We ran LDA on zinc blende Al0.83Sc0.17N with O on 12.5% of the anion sites and compensating vacancies on 4.17% of the cation sites (stress-free, one quasi-random Al38Sc8N42O6 cell) (remark: not checked against measurements) and found that its energy above the wurtzite phase is 66.6 meV per formula unit.
We ran r2SCAN+rVV10 on Mg-substituted ZnO in the layered hexagonal phase, kept flat, with Mg at 25% cation-site occupancy (fully relaxed, single Zn₃₆Mg₁₂O₄₈ SQS) (remark: not checked against measurements) and found that its energy above the wurtzite phase is 59.7 meV per formula unit.
When zinc blende GaN with Dy on 16.7% of the cation sites (stress-free, one quasi-random Ga40Dy8N48 cell) is calculated with PBEsol (remark: not checked against measurements), the energy above the wurtzite phase is 40.5 meV per formula unit.
We ran LDA on cubic zinc-blende AlN with 8.33% of the cations substituted by Y (fully relaxed, single Al₄₄Y₄N₄₈ SQS) (remark: not checked against measurements) and found that its energy above the wurtzite phase is 57.6 meV per formula unit.
When zinc and niobium co-doped zinc blende GaN, 33.3 at.% Zn and 16.7 at.% Nb on the cation sublattice (fully relaxed, single Ga₂₄Zn₁₆Nb₈N₄₈ SQS) is calculated with LDA (remark: not checked against measurements), the energy above the wurtzite phase is 27.8 meV per formula unit.
When Al₀.₆₇Sc₀.₃₃N in the flat-layer P6_3/mmc-type hexagonal structure (planarity imposed), with Mg on 2.08% and Ti on 2.08% of cation sites (fully relaxed, single Al₃₀Sc₁₆TiMgN₄₈ SQS) is calculated with r2SCAN+rVV10 (remark: not checked against measurements), the energy above the wurtzite phase is 58.5 meV per formula unit.
When nonpolar layered hexagonal Al₀.₆₇Sc₀.₃₃N in which the layers are held flat, beryllium substitutes for 6.25% of the cations and 2.08% of the nitrogen sites are left empty to compensate (fully relaxed, single Al₂₉Sc₁₆Be₃N₄₇ SQS) is calculated with LDA (remark: not checked against measurements), the energy above the wurtzite phase is 48.3 meV per formula unit.
When layered hexagonal (held flat) Al0.67Sc0.33N with Lu on 16.7% of the cation sites (stress-free, one quasi-random Al24Sc16Lu8N48 cell) is calculated with r2SCAN (remark: not checked against measurements), the energy above the wurtzite phase is 74.4 meV per formula unit.
We ran HSE06 on r2SCAN+rVV10 geometries on rock salt-type GaN:Zn,Nb (16.7% Zn, 8.33% Nb, relative to all cations) (fully relaxed, single Ga₃₆Zn₈Nb₄N₄₈ SQS) (remark: the same calculation in r2SCAN+rVV10 missed its lab check) and found that its energy above the wurtzite phase is 743.5 meV per formula unit.
When rock salt AlN with La on 8.33% of the cation sites (stress-free, one quasi-random Al44La4N48 cell) is calculated with LDA (remark: the same calculation in r2SCAN+rVV10 missed its lab check), the energy above the wurtzite phase is 329.8 meV per formula unit.
When h-BN-like bulk Al₀.₆₇Sc₀.₃₃N (layers kept flat) with 2.08% cation-site Ti and 2.08% anion-site C substitution (fully relaxed, single Al₃₁Sc₁₆TiCN₄₇ SQS) is calculated with LDA (remark: not checked against measurements), the energy above the wurtzite phase is 26.6 meV per formula unit.
When cubic zinc-blende Al₀.₆₇Sc₀.₃₃N with 4.17% of the cations substituted by Y (fully relaxed, single Al₃₀Sc₁₆Y₂N₄₈ SQS) is calculated with r2SCAN+rVV10 (remark: not checked against measurements), the energy above the wurtzite phase is 123.7 meV per formula unit.
We ran r2SCAN+rVV10 on anion-substituted rock-salt Al₀.₆₇Sc₀.₃₃N with O on 12.5% of the anion sublattice and compensating vacancies on 4.17% of the cation sublattice (fully relaxed, single Al₃₀Sc₁₆N₄₂O₆ SQS) (remark: this method missed its lab check) and found that its energy above the wurtzite phase is 83.9 meV per formula unit.
We ran HSE06 on r2SCAN+rVV10 geometries on rock salt AlN with Cr on 4.17% of the cation sites (stress-free, one quasi-random Al46Cr2N48 cell) (remark: the same calculation in r2SCAN+rVV10 missed its lab check) and found that its energy above the wurtzite phase is 210.7 meV per formula unit.
We ran LDA on cubic rocksalt (B1) AlN with 25% scandium substitution on the cation sublattice (fully relaxed, single Al₃₆Sc₁₂N₄₈ SQS) (remark: the same calculation in r2SCAN+rVV10 missed its lab check) and found that its energy above the wurtzite phase is -2.6 meV per formula unit.
We ran r2SCAN+rVV10 on h-BN-like bulk AlN (layers kept flat) with 25 cat.% In overall and alternating In-containing and In-free basal planes (supercell of Al₃₆In₁₂N₄₈, σ_ij = 0 for all components) (remark: not checked against measurements) and found that its energy above the wurtzite phase is 382.7 meV per formula unit.
We ran PBEsol on rock salt-type AlN:Mg,Si (12.5% Mg, 12.5% Si, relative to all cations) (fully relaxed, single Al₃₆Mg₆Si₆N₄₈ SQS) (remark: the same calculation in r2SCAN+rVV10 missed its lab check) and found that its energy above the wurtzite phase is 208.8 meV per formula unit.
When Al₀.₆₇Sc₀.₃₃N in the flat-layer P6_3/mmc-type hexagonal structure (planarity imposed), cation sites 6.25% occupied by Hf and 2.08% vacant for charge neutrality (fully relaxed, single Al₂₈Sc₁₆Hf₃N₄₈ SQS) is calculated with r2SCAN+rVV10 (remark: not checked against measurements), the energy above the wurtzite phase is 48.8 meV per formula unit.
We ran r2SCAN on zinc blende ZnO with uncompensated vacancies on 6.25% of the O sites (stress-free, Zn48O45 cell) (remark: not checked against measurements) and found that its energy above the wurtzite phase is 17.0 meV per formula unit.
We ran r2SCAN on cubic zinc-blende AlN with 16.7% of the cations substituted by In (fully relaxed, single Al₄₀In₈N₄₈ SQS) (remark: not checked against measurements) and found that its energy above the wurtzite phase is 34.0 meV per formula unit.
We ran r2SCAN+rVV10 on zinc blende AlN with Ca on 4.17% of the cation sites and V on 2.08% of the cation sites (stress-free, one quasi-random Al45Ca2VN48 cell) (remark: not checked against measurements) and found that its energy above the wurtzite phase is 65.8 meV per formula unit.
We ran r2SCAN+rVV10 on cubic zinc-blende ZnO with 41.7% of the cations substituted by Mg (fully relaxed, single Zn₂₈Mg₂₀O₄₈ SQS) (remark: not checked against measurements) and found that its energy above the wurtzite phase is 31.7 meV per formula unit.
When zincblende GaN containing compensating cation vacancies (2.08% of cation sites) and nitrogen vacancies (2.08% of nitrogen sites) (supercell of Ga₄₇N₄₇, σ_ij = 0 for all components) is calculated with r2SCAN (remark: not checked against measurements; sensitive to the k-mesh or electronic state), the energy above the wurtzite phase is 19.9 meV per formula unit.
We ran LDA on rock-salt Al₀.₆₇Sc₀.₃₃N with 6.25% Ge substitution and 2.08% compensating cation vacancies (both per cation site) (fully relaxed, single Al₂₈Sc₁₆Ge₃N₄₈ SQS) (remark: the same calculation in r2SCAN+rVV10 missed its lab check) and found that its energy above the wurtzite phase is 24.6 meV per formula unit.
We ran r2SCAN on cubic rocksalt (B1) GaN with 8.33% ytterbium substitution on the cation sublattice (fully relaxed, single Ga₄₄Yb₄N₄₈ SQS) (remark: the same calculation in r2SCAN+rVV10 missed its lab check) and found that its energy above the wurtzite phase is 800.8 meV per formula unit.
We ran r2SCAN on layered hexagonal (held flat) AlN with Zn on 25% of the cation sites and Ti on 25% of the cation sites (stress-free, one quasi-random Al24Zn12Ti12N48 cell) (remark: not checked against measurements) and found that its energy above the wurtzite phase is 125.3 meV per formula unit.
We ran r2SCAN+rVV10 on cubic zinc-blende AlN with 41.7% of the cations substituted by Er (fully relaxed, single Al₂₈Er₂₀N₄₈ SQS) (remark: not checked against measurements) and found that its energy above the wurtzite phase is 100.6 meV per formula unit.
We ran LDA on In-alloyed layered hexagonal AlN (buckling fixed at zero) with an overall In cation fraction of 16.7% and layer-by-layer dopant filling of contiguous basal planes (supercell of Al₄₀In₈N₄₈, σ_ij = 0 for all components) (remark: not checked against measurements) and found that its energy above the wurtzite phase is 292.7 meV per formula unit.
We ran LDA on Gd-substituted Al₀.₆₇Sc₀.₃₃N in the layered hexagonal phase, kept flat, with Gd at 16.7% cation-site occupancy (fully relaxed, single Al₂₄Sc₁₆Gd₈N₄₈ SQS) (remark: not checked against measurements) and found that its energy above the wurtzite phase is 75.6 meV per formula unit.
We ran r2SCAN on layered hexagonal (held flat) Ga0.75Sc0.25N with Gd on 12.5% of the cation sites (stress-free, one quasi-random Ga30Sc12Gd6N48 cell) (remark: not checked against measurements) and found that its energy above the wurtzite phase is 209.7 meV per formula unit.
When AlN in the flat-layer P6_3/mmc-type hexagonal structure (planarity imposed), cation sites 12.5% occupied by Zr and 4.17% vacant for charge neutrality (fully relaxed, single Al₄₀Zr₆N₄₈ SQS) is calculated with r2SCAN+rVV10 (remark: not checked against measurements), the energy above the wurtzite phase is 147.3 meV per formula unit.
When cubic rocksalt (B1) AlN with 16.7% erbium substitution on the cation sublattice (fully relaxed, single Al₄₀Er₈N₄₈ SQS) is calculated with PBEsol (remark: the same calculation in r2SCAN+rVV10 missed its lab check), the energy above the wurtzite phase is 260.6 meV per formula unit.